Computed values

TM run on nickel tin telluride (Ni2SnTe2) in No. 194, sheet, 1 layer (remark: doubtful: it includes the strain energy of another functional's geometry) finished: heat of formation = -0.27 eV per atom
r²SCAN run on NaAg2TlSe2 in P-3m1, (11-20) surface, 8.9 Å film finished: calculated energy band gap = 1.13 eV
r²SCAN run on tantalum titanium carbide (Ta5Ti3C8) in No. 21, niobium atom occupying a titanium lattice site (Nb_Ti) (site 2 of 2), 1 in 6 finished: cell length a = 6.261 Å, lattice parameter b = 8.847 Å, c = 6.259 Å, mean dopant-site bond length (CN = 6) = 2.226 Å, volume change per atom = 0.657 %
r²SCAN run on cobalt titanium selenide (CoTi2Se4) in No. 12, (110) facet, 10.0 Å film finished: electronic DOS in a window of about ±0.2 eV centered on the Fermi energy = 0.215 states/eV per atom, spin polarization near the Fermi level = 50.72 %, maximum spin magnetic moment on a single atom = 1.994 μB
vdW-DF run on intermetallic ScIrCoIn in No. 216, (110) facet, 4.4 Å film (remark: doubtful) finished: electronic DOS in a window of about ±0.2 eV centered on the Fermi energy = 1.086 states/eV per atom
r2SCAN+SOC run on intermetallic Hf5Ga in No. 65, (010) facet, 6.5 Å film finished: vacuum work function = 4.03 eV
r2SCAN+D3(BJ)-ATM run on intermetallic Ti5Nb5Mo2 in No. 12 finished: electronic DOS in a window of about ±0.4 eV centered on the Fermi energy = 1.354 states/eV per atom
HSEsol run on intermetallic Zr2Pt2Ga in No. 15, (100) facet, 4.4 Å film finished: calculated energy band gap = 0.00 eV
GGA-PBEsol run on WNbS3Se, antimony atom occupying a selenium lattice site (Sb_Se) in a sheet, 1 in 6 finished: electronic DOS in a window of about ±0.4 eV centered on the Fermi energy = 0.464 states/eV per atom
HSE run on La4SbSe2S in No. 74, (110) facet, 15.2 Å film (remark: doubtful: it includes the strain energy of another functional's geometry) finished: γ_surf = 0.48 J m⁻²
SOGGA run on intermetallic Ni4Cu3Zn in No. 139 (remark: doubtful) finished: electronic DOS in a window of about ±0.2 eV centered on the Fermi energy = 1.255 states/eV per atom
r²SCAN run on intermetallic Y2VIr3 in No. 166, neutral vanadium vacancy (Vac_V), 24-atom cell finished: electronic DOS in a window of about ±0.4 eV centered on the Fermi energy = 0.535 states/eV per atom
GGA-PBEsol run on double perovskite UMgBa2O6 finished: cell length a = 8.339 Å [expt.: a = 8.379 Å]
r²SCAN run on uranium nickel arsenide (UNiAs2) in No. 129, neutral arsenic self-interstitial (As_i), 32-atom cell finished: electronic DOS in a window of about ±0.4 eV centered on the Fermi energy = 0.862 states/eV per atom, spin polarization near the Fermi level = -2.05 %, net magnetic moment of the simulation cell (spin only) = 1.086 μB, maximum spin magnetic moment on a single atom = 2.112 μB
HSE run on strontium magnesium zinc fluoride (SrMgZn2F8) in No. 65 finished: calculated minimum direct band gap = 7.291 eV
GGA-PBEsol run on TiVAl2 in I4/mmm finished: elastic stiffness constant C13 = 106.5 GPa, elastic stiffness constant C33 = 190.9 GPa, elastic stiffness constant C44 = 129.3 GPa, Poisson's ratio (Hill) = 0.294
r2SCAN+rVV10 run on Ag2SrGeSi in No. 107 finished: heat of formation = -0.34 eV per atom
MACE-MPA-0 (machine-learned potential) run on Pd9Te16N2 in No. 160, far pair finished: pair binding energy (negative = bound) = -0.170 eV
r²SCAN run on iridium nickel silicide (Ir3Ni5Si8) in No. 8 finished: electronic DOS in a window of about ±0.4 eV centered on the Fermi energy = 0.214 states/eV per atom
GGA-PBEsol run on intermetallic BaPtZnIn in No. 160, (11-20) facet, 6.7 Å film finished: vacuum work function = 2.94 eV
r²SCAN run on magnesium lanthanum tin germanide (Mg2LaSnGe) in No. 107, (100) facet, 11.0 Å film finished: vacuum work function = 3.68 eV
r²SCAN run on A15 AlMo3, zirconium atom occupying an aluminum lattice site (Zr_Al), 1 in 8 finished: electronic DOS in a window of about ±0.4 eV centered on the Fermi energy = 0.464 states/eV per atom
DFT-LDA run on LiFePb2O6 in R3 finished: electronic DOS in a window of about ±0.4 eV centered on the Fermi energy = 0.323 states/eV per atom, spin polarization near the Fermi level = -66.31 %, maximum spin magnetic moment on a single atom = 1.340 μB
PET-OMAD-S+D3(BJ) (machine-learned potential) run on In5Ga3Te2Se6 in P1, Sn substituting for In (site 1 of 5), 1 in 10 finished: substitution energy E_sub = 0.57 eV